First-principles data

We ran HSE06-D3(BJ)//r²SCAN+rVV10 on the etch step (*Si)3SiF + H2O(g) → (*Si)2SiF(OH) + *SiH (H2O breaking the Si-Si back bond) on Si(111) with one H on each top Si atom (1.15 nm² cell) (remark: not checked against measurements) and found that its pre-reaction adsorption energy, negative for a bound state is -0.21 eV and its reaction energy referenced to the separated reactants is -0.09 eV.
When the reaction O-SiMe2(NMe2)* + H2O2 → O-SiMe(NMe2)(OMe)* + H2O (oxidant's insertion; following O-H* + SiMe2(NMe2)2 → O-SiMe2(NMe2)* + HNMe2; the grafted Si is bonded to one O of the surface) on silanol-terminated SiO$_2$(101) in the α-cristobalite structure, α$_{OH}$ = 4.9 OH/nm² (single silanols only) (1.63 nm² cell) is calculated with RPBE//r²SCAN+rVV10 (remark: not checked against measurements), the adsorption energy prior to reaction, negative for binding is -0.18 eV, the reaction energy with both reactants and products at infinite separation is -3.19 eV, the energy change from the separated reactants to the separated products, at the energetically preferred site found is -3.31 eV, the energy change from separated reactants to products still adsorbed on the surface is -3.59 eV and the desorption energy of the gaseous product is 0.40 eV.